Simulation summary

Compound & Symmetry & Case & Method & Density of states within about 0.4 eV of the Fermi energy [states/eV per atom] \\
\hline
CSi3 & Pm & In dopant on a Si site (site 9 of 9), 1 in every 18 substituted & PBEsol & 0.118 \\
nickel subsulfide & R32 & Cl dopant on a S site, 25% Cl doping, -3% biaxial strain in the (0001) plane & PW91 & 0.649 \\
sodium lithium barium nitride (NaLiBa6N2) & P-6m2 & - & PBEsol & 0.794 \\
Si8C7Ge & Pm & In dopant on a Si site (site 1 of 8), 1 in every 16 substituted & r²SCAN & 0.015 \\
AlB2-type VB2 & P6/mmm & O substituting for B, 1 in 16 & PBEsol & 0.405 \\
Ti2CN & I41/amd & B dopant on a C site, 12.5% B-doped & PBE & 0.300 \\
ordered W0.4Mo0.6N & P-6m2 & neutral Mo vacancy defect (site 1 of 2), 40-atom simulation cell & LAK & 0.467 \\
ordered W0.25Mo0.75N & P-3m1 & Ti dopant on a W site, 1 in every 4 substituted & r²SCAN & 0.383 \\